rock-salt InN by r²SCAN → G_H 110.0 GPa, E_Hill 275.8 GPa, c11 294.3 GPa, c12 132.4 GPa, c44 135.1 GPa
InAl2As3 [P3m1], at the lattice parameters of GaAl2As3 by PBEsol → G_H 33.56 GPa, E_Hill 89.52 GPa, c11 142.1 GPa, c12 67.09 GPa, c13 59.09 GPa